Computed values

- molybdenum monophosphide [No. 187], N at a vacancy trap on the P sublattice: PBEsol on rescaled r²SCAN geometries (remark: not checked against measurements) base-10 logarithm of the number of vacancies per host atom needed to bind half of the nitrogen atoms at 100 °C -50.4, base-10 logarithm of the number of vacancies per host atom needed to bind half of the nitrogen atoms at 400 °C -28.4, base-10 logarithm of the number of vacancies per host atom needed to bind half of the nitrogen atoms at 800 °C -18.2
- platinum dialuminide [No. 225], N at a vacancy trap on the Pt sublattice: r²SCAN+rVV10 on rescaled r²SCAN geometries (remark: not checked against measurements; the lowest interstitial has a host atom off its site, which may take a high barrier to reach; in the undisturbed crystal it would dissolve less, bind to vacancies much more strongly and perhaps move faster) base-10 logarithm of the number of vacancies per host atom needed to bind half of the nitrogen atoms at 100 °C -24.7, base-10 logarithm of the number of vacancies per host atom needed to bind half of the nitrogen atoms at 400 °C -13.8, base-10 logarithm of the number of vacancies per host atom needed to bind half of the nitrogen atoms at 800 °C -8.7
- vanadium aluminium carbide [No. 194], bound N–vacancy pair, with the vacancy on the V site,: r²SCAN+rVV10 on rescaled r²SCAN geometries (remark: not checked against measurements) base-10 logarithm of the number of vacancies per host atom needed to bind half of the nitrogen atoms at 100 °C -3.0, base-10 logarithm of the number of vacancies per host atom needed to bind half of the nitrogen atoms at 400 °C -2.3, base-10 logarithm of the number of vacancies per host atom needed to bind half of the nitrogen atoms at 800 °C -2.0